First-principles data

r2SCANh predicts that AlMgPSe in Pmn2_1 has a volume of 23 Å³/atom.
r2SCAN predicts that H2KN3 in Cmme has an energy of formation of -0.3 eV/atom.
r2SCAN predicts that LiVH2 in P4/mmm has a net moment of 0.0 μB/atom.
PBE against the same mixture gives C2NV4 in P4_122 (compare: mixture) an energy in PBE above the mixture of its competing phases of 33 meV per atom.
r2SCAN gives PaAsTe in P4/nmm a volume of 26 Å³/atom.
r2SCAN predicts that CaPdSn2 in Cmcm has a net moment of 0.0 μB/atom.
r2SCAN gives BeCoSi in P4/nmm (NM calculation) a density of 4.85 g/cm³, a cohesive energy of 4.60 eV/atom and a states at Fermi level of 0.309 per eV per atom.
r2SCAN+rVV10 gives Cu2NaO4Rb in Cmmm a shear modulus of 26 GPa and a Young's modulus of 66 GPa.
r2SCAN predicts that MoO5Se in Cm has a density of 3.60 g/cm³, an energy above competing phases of 54 meV/atom and a cohesive energy of 4.63 eV/atom.
r2SCAN+rVV10 predicts that clinopyroxene cobalt metagermanate has an energy of formation of -1.6 eV/atom.
PBE predicts that SiO2 (silicon dioxide) in P-4m2 has a net moment of 0.0 μB/atom.
PBE gives Fe2Ge2Na in I4/mmm a net moment of 0.6 μB/atom.